DFT results

HSE run on monoclinic ZrO2 (space group P21/c), Cl on O's site next to Mg on Zr's site, charge 0, spin 1/2, on the O site with 3 Zr at a mean 2.09 Å, about C1 symmetry, nucleus: Zr with 7 O at 2.05 to 2.33 Å, 2.15 Å from the atom with the most spin (remark: this charge is never the stable one; the isotropic part lacks core polarization) finished: ⁹¹Zr anisotropic hyperfine coupling constant b (A∥ = a + 2b) = 0.54 MHz
DD-PBE0 on HSE06 geometries run on HfZrO4 (space group Pc), N on O's site next to Ti on Hf's site, polar orthorhombic phase, Hf and Zr in alternate (001) planes, charge 0, spin 1/2, on the O site with 2 Hf and 1 Zr at a mean 2.11 Å, about C1 symmetry, nucleus: Zr with 6 O at 2.02 to 2.27 Å and 1 N at 2.29 Å, 2.29 Å from the atom with the most spin (remark: hardly checked against measurements for such a metal; this charge is never the stable one; the isotropic part lacks core polarization) finished: ⁹¹Zr anisotropic hyperfine coupling constant b (A∥ = a + 2b) = -0.58 MHz